DFT results

In5P4Sb (Imm2) | SG4 | energy of formation -0.10 eV per atom
CuScAl4O8 (R3m) | HSE06 | energy of formation -2.84 eV per atom
KF3 (R-3m) | PBEsol | energy of formation -1.48 eV per atom
Pb4SSe2Te (R3m) | MS1 (remark: doubtful: it includes the strain energy of another functional's geometry) | energy of formation -0.46 eV per atom
Si3Ge3N8 (R-3m) | RPA@r2SCAN | energy of formation -0.58 eV per atom
Ti3Zr3Au2 (R32) | r2SCAN+rVV10 | energy of formation -0.36 eV per atom
Ti2MoNbC4 (P4mm) | r2SCAN+SOC | energy of formation -0.71 eV per atom
TiCu2Al (Fm-3m) | PBEsol+SOC | energy of formation -0.32 eV per atom
Pt2GeO6 (C2/m) | rVV10 | energy of formation -0.94 eV per atom
Na2RaSnSe4 (I-42m) | PBEsol | energy of formation -1.09 eV per atom
BaLaAu2Sn2 (P-3m1) | MACE-MPA-0 (machine-learned potential) | energy of formation -0.79 eV per atom
Mn4S3Te (Cm) | rVV10 (remark: not the ground state; doubtful: it includes the strain energy of another functional's geometry) | energy of formation -0.36 eV per atom